{"compound": "BaCu2As2", "space_group": "I4/mmm", "method": "MS2", "remark": "doubtful: it includes the strain energy of another functional's geometry", "ΔH_f [eV/atom]": -0.53}
{"compound": "cubic barium stannate", "system": "neutral missing Sn atom, 40-atom supercell, referenced to the pure elements", "method": "PBE+D3", "remark": "doubtful: it includes the strain energy of another functional's geometry", "defect formation enthalpy ΔH_f [eV]": 10.14}
{"compound": "GeSi5", "space_group": "P3m1", "method": "PBE", "cell parameter a [Å]": 3.904, "cell parameter along the c axis [Å]": 9.557, "ρ [g/cm3]": 2.805, "mean nearest-neighbour (NN) spacing [Å]": 2.377, "shortest distance between non-H atoms [Å]": 2.365}
{"compound": "GaSe", "system": "sheet", "method": "PBEsol", "CBM depth below vacuum [eV]": 3.66}
{"compound": "VNbC2", "space_group": "P-6m2", "system": "(11-20) surface, 8.8 Å film", "method": "PBE", "work function [eV]": 3.62}
{"compound": "MoRu", "space_group": "P-6m2", "method": "PBE", "cell parameter a [Å]": 2.770, "cell parameter along the c axis [Å]": 4.447, "ρ [g/cm3]": 11.07, "mean nearest-neighbour (NN) spacing [Å]": 2.739, "min. internuclear distance [Å]": 2.739}
{"compound": "Cu3MgCd2P4", "space_group": "P-42m", "method": "PBEsol", "density of states within about 0.4 eV of the Fermi energy [states/eV per atom]": 0.457}
{"compound": "Mo2S3Se", "space_group": "Pm", "system": "sheet, 1 layer", "method": "r²SCAN+D3(BJ)", "calculated direct gap E_g,dir [eV]": 1.744}
{"compound": "strontiofluorite (strontium fluoride)", "system": "(311) face, 10.4-Å-thick slab", "method": "PBE0@PBE", "CBM depth below vacuum [eV]": 0.95}
{"compound": "W4Se7Te", "space_group": "Pm", "system": "neutral missing Se atom (site 7 of 7), 24-atom supercell, referenced to the pure elements", "method": "PBE+D3(BJ)", "defect formation enthalpy ΔH_f [eV]": 3.33}
{"compound": "RbNa3Mg4F12", "space_group": "Im-3m", "method": "SevenNet-0 (machine-learned potential)", "ΔH_f [eV/atom]": -3.18}
{"compound": "BaCd2CSe", "space_group": "P3m1", "system": "neutral O at an interstitial site, (0001) biaxial strain ε = -1% (indexed on the ordered crystal's axes), 30 atoms per cell, elemental reference states", "method": "PBE", "defect formation enthalpy ΔH_f [eV]": -2.81}